Calculated properties

We ran LAK on cubic ScF3 and found that its shear modulus (isotropic average) is 44.1 GPa, its Young's modulus (isotropic average) is 115 GPa, its orientation-averaged Poisson's ratio is 0.308, its elastic constant C12 is 19.0 GPa and its elastic constant C13 is 19.0 GPa.